Calculated properties

1. Si$_2$CGe (space group P-4m2): DFT (PBEsol) density of states within about 0.2 eV of the Fermi level 0.222 states/eV per atom, mean Fermi velocity 5.208 10⁵ m/s
2. calcium zirconium antimonide CaZrSb$_2$ (space group R-3m): DFT (PBEsol) density of states within about 0.2 eV of the Fermi level 0.254 states/eV per atom, mean Fermi velocity 5.863 10⁵ m/s
3. cobalt nickel silicide CoNi$_3$Si$_4$ (space group R3), biaxially strained by +2% in the (0001) plane: DFT-LDA density of states within about 0.2 eV of the Fermi level 0.339 states/eV per atom
4. Au$_2$SnBi intermetallic (space group P-6m2): DFT (PBE) density of states within about 0.2 eV of the Fermi level 0.418 states/eV per atom